formula; symmetry; system; method; result
Ge9Si; I-4m2; -1.2% biaxial strain in the (001) plane; Tersoff (force field); volume per atom 22.0 Å^3/atom
NiCu2Co; Cm, no. 8; -; PBE; net magnetization 0.51 μB per atom